Simulation summary

Crystal & Symmetry & Case & Functional & Remark & Result \\
\hline
Ca₃Ni₇SiGe & R3̄m & R3̄m atomic arrangement with 0% mixed pairs & r²SCAN+rVV10 & - & electronic density of states near the Fermi level (within about 0.4 eV) 0.544 states/eV per atom; relative energy E_rel (reference: R3m ordering) -3.371 meV/atom \\
La₄FeCuCo₂Ge₈ & Cm & pressure: 7.5 GPa & vdW-DF2 & - & electronic density of states near the Fermi level (within about 0.4 eV) 0.549 states/eV per atom \\
MgNi₂Ga & Fm3̄m & - & optB86b-vdW & - & electronic density of states near the Fermi level (within about 0.4 eV) 0.568 states/eV per atom \\
Y₃Hg₂Al₇ & R3̄m & - & DFT-r2SCAN & - & electronic density of states near the Fermi level (within about 0.4 eV) 0.327 states/eV per atom \\
Sn4NO & I41md & - & DFT-HSE06 & - & electronic density of states near the Fermi level (within about 0.4 eV) 0.303 states/eV per atom \\
MnFe₃Al₂ & P3̄m1 & - & DFT-r2SCAN & - & electronic density of states near the Fermi level (within about 0.4 eV) 0.897 states/eV per atom; spin polarisation in the vicinity of the Fermi level -53.16 %; maximum atom-resolved spin moment 2.940 Bohr magnetons \\
Pd₂AuTl & P4₂/mmc & - & DFT (LDA) & - & electronic density of states near the Fermi level (within about 0.4 eV) 0.378 states/eV per atom \\
Pd₂Ni & I4/mmm & treated as non-magnetic & DFT-PBEsol & - & electronic density of states near the Fermi level (within about 0.4 eV) 2.053 states/eV per atom; total energy relative to the FM-initialised calculation 95.09 meV per Ni atom \\
Sc₅HfN₅ & C2/m & pressure: 6 GPa & mBEEF & - & electronic density of states near the Fermi level (within about 0.4 eV) 0.274 states/eV per atom \\
RbK₂Yb₃S₆ & C2/m & - & HSE12 & doubtful: a missing or small moment may come from starting with too little spin, or none & electronic density of states near the Fermi level (within about 0.4 eV) 0.491 states/eV per atom \\
Ca₈Zn₆AlCd & Cmmm & - & DFT-PBEsol & - & electronic density of states near the Fermi level (within about 0.4 eV) 0.651 states/eV per atom \\
Al3In3P2N3Sb & Pmm2 & +1% biaxial strain in the (100) plane, other dimensions held & DFT-r2SCAN & - & electronic density of states near the Fermi level (within about 0.4 eV) 0.222 states/eV per atom; strain energy per atom 2.335 meV/atom; average in-plane normal stress (+ tensile, − compressive) 2.104 GPa \\
La6GdSe8 & Fm-3m & -3.6% biaxial strain in the (001) plane & DFT-r2SCAN & - & electronic density of states near the Fermi level (within about 0.4 eV) 0.503 states/eV per atom; spin polarisation in the vicinity of the Fermi level -1.35 %; maximum atom-resolved spin moment 7.106 Bohr magnetons; strain energy per atom 44.14 meV/atom; average in-plane normal stress (+ tensile, − compressive) -7.296 GPa \\
Pt₉AuSn₂ & P4/mmm & (001) plane strained biaxially by +2% & DFT-PBEsol & - & electronic density of states near the Fermi level (within about 0.4 eV) 0.817 states/eV per atom; average in-plane normal stress (+ tensile, − compressive) 3.432 GPa \\
ordered Zr₀.₅Ti₀.₅N & C2 & (010) plane strained biaxially by -4.5% & r²SCAN+SOC & - & electronic density of states near the Fermi level (within about 0.4 eV) 0.358 states/eV per atom \\
CsUTiTe₅ & Pmma & (001) plane strained biaxially by +0.8% & DFT-r2SCAN & - & electronic density of states near the Fermi level (within about 0.4 eV) 0.528 states/eV per atom; spin polarisation in the vicinity of the Fermi level 44.42 %; maximum atom-resolved spin moment 2.268 Bohr magnetons; average in-plane normal stress (+ tensile, − compressive) 0.392 GPa \\
Sr₃Mn₂FeO₉ & P3m1 & - & DFT-r2SCAN & - & electronic density of states near the Fermi level (within about 0.4 eV) 0.281 states/eV per atom; spin polarisation in the vicinity of the Fermi level 39.16 %; maximum atom-resolved spin moment 3.286 Bohr magnetons \\
CoIrPt₄Al₈ & C2/m & (010) plane strained biaxially by -1.6% & DFT-r2SCAN & - & electronic density of states near the Fermi level (within about 0.4 eV) 0.167 states/eV per atom; strain energy per atom 8.359 meV/atom; average in-plane normal stress (+ tensile, − compressive) -5.800 GPa \\
NbMnAl & P6₃/mmc & ferromagnetic (0001) sheets with alternating magnetization & DFT-PBEsol & - & electronic density of states near the Fermi level (within about 0.4 eV) 1.411 states/eV per atom; maximum atom-resolved spin moment 0.694 Bohr magnetons; energy relative to the FM-initialized state 307.9 meV per Mn atom \\
Mn₆SSe₄Te & P3m1 & - & DFT-PBEsol & - & electronic density of states near the Fermi level (within about 0.4 eV) 0.625 states/eV per atom; spin polarisation in the vicinity of the Fermi level -68.45 %; maximum atom-resolved spin moment 4.339 Bohr magnetons \\
Pb₂CdSnTe₄ & Cccm & uniaxial strain ∥ [100]: +1.6%, transverse dimensions constant & mBEEF & - & electronic density of states near the Fermi level (within about 0.4 eV) 0.093 states/eV per atom \\
ZrNb2ReS8 & P3m1 & +4.5% shear strain between [1-100] and [11-20] & vdW-DF2 & - & electronic density of states near the Fermi level (within about 0.4 eV) 0.582 states/eV per atom \\
Fe₆In₂SnPb₃ & Imm2 & pressure: 9 GPa & HSE12 & not the ground state & electronic density of states near the Fermi level (within about 0.4 eV) 0.283 states/eV per atom; spin polarisation in the vicinity of the Fermi level -5.48 %; maximum atom-resolved spin moment 2.936 Bohr magnetons \\
PtI₃ (platinum triiodide) & P321 & - & WC & - & electronic density of states near the Fermi level (within about 0.4 eV) 0.801 states/eV per atom \\